Computed values

compound & symmetry & system & method & remark & result \\
\hline
VTi3Si2Ge2 & Pm & - & DFT (r2SCAN) & - & density 5.506 g/cm³; mean distance to the nearest neighbour 2.495 Å; lattice constant a 4.985 Å; lattice constant b 3.660 Å; lattice constant c 6.547 Å; β of the conventional cell 90.55 ° \\
Si4CGe3 & Amm2 & +0.5% [010] uniaxial strain & DFT (PBEsol) & - & lattice constant a 3.679 Å; lattice constant b 7.555 Å; lattice constant c 10.54 Å; density 3.878 g/cm³; mean distance to the nearest neighbour 2.204 Å; shortest distance from C to its first shell of neighbours 2.100 Å \\
MnFePt2 & Pmmm & +1.6% uniaxial strain along [010] & DFT-LDA & - & net moment 0.00 μB per atom \\
Ba2PTaO6 & P4/mmm & - & SevenNet-0 (machine-learned potential) & doubtful: it relaxed to a cell whose proportions differ from the given one's by over 8% & bulk modulus 96 GPa \\